Simulation summary

compound  space group  functional  remark  energy of mixing from HgSbAs and CdSbAs in the R3m structure [meV/atom]
CdHgSb2As2  Pm  r2SCAN-L  doubtful: it includes the strain energy of another functional's geometry  18.35